First-principles data

monoclinic Pt₃Si; rev-vdW-DF2 (remark: not checked against measurements); harmonic-level free energy change on formation from the elements at 200 °C -0.499 eV per atom; harmonic-level free energy change on formation from the elements at 300 °C -0.500 eV per atom; harmonic-level free energy change on formation from the elements at 400 °C -0.501 eV per atom
CuP2 [P21/c]; rev-vdW-DF2 (remark: not checked against measurements); ΔGf(200 °C) in the harmonic approximation, relative to solid Cu and black P -0.127 eV per atom; ΔGf(300 °C) in the harmonic approximation, relative to solid Cu and black P -0.126 eV per atom; ΔGf(400 °C) in the harmonic approximation, relative to solid Cu and black P -0.126 eV per atom